| compound | space group | theory | remark | current spin polarization along the optimal direction [%] | largest altermagnetic band splitting [eV] | average AM spin splitting [eV] |
|---|---|---|---|---|---|---|
| Al1 Ge1 Ni6 | P4/mmm, no. 123 | r2SCAN meta-GGA | not an altermagnet | 0.00 | 0.00 | 0.000 |